CuAu-ordered InGaP2 in P-4m2; GFN1-xTB (tight binding); enthalpy of mixing ΔH_mix from the F-43m end members InP and GaP: -126.9 meV/atom